DFT results

When ZrPtZn (Pnma, orthorhombic) is calculated with DFT-r2SCAN, the plasma frequency is 3.72 eV, the rms Fermi velocity is 4.21 ×10⁵ m/s, the resistivity times mean free path is 16.0 ×10⁻¹⁶ Ω m², the lowest plasma frequency is 2.90 eV, the highest plasma frequency is 4.18 eV and the resistivity times mean free path along best axis is 12.7 ×10⁻¹⁶ Ω m².
We ran DFT-r2SCAN on V$_6$Rh$_{12}$Zn (R$\bar{3}$, rhombohedral) and found that its plasma frequency is 2.10 eV, its rms Fermi velocity is 1.72 ×10⁵ m/s, its resistivity times mean free path is 21.2 ×10⁻¹⁶ Ω m², its lowest plasma frequency is 2.00 eV, its highest plasma frequency is 2.28 eV and its resistivity times mean free path along best axis is 18.2 ×10⁻¹⁶ Ω m².
When Y$_5$Ru$_2$Pt (I4/mcm, tetragonal) is calculated with DFT-r2SCAN, the plasma frequency is 2.12 eV, the rms Fermi velocity is 2.36 ×10⁵ m/s, the resistivity times mean free path is 28.1 ×10⁻¹⁶ Ω m², the lowest plasma frequency is 1.95 eV, the highest plasma frequency is 2.19 eV and the resistivity times mean free path along best axis is 26.7 ×10⁻¹⁶ Ω m².
When CrAm$_2$TaO$_6$ (C2/m, monoclinic) is calculated with r2SCAN+U, the plasma frequency is 0.44 eV, the rms Fermi velocity is 1.24 ×10⁵ m/s, the resistivity times mean free path is 415 ×10⁻¹⁶ Ω m², the lowest plasma frequency is 0.39 eV, the highest plasma frequency is 0.49 eV and the resistivity times mean free path along best axis is 336 ×10⁻¹⁶ Ω m².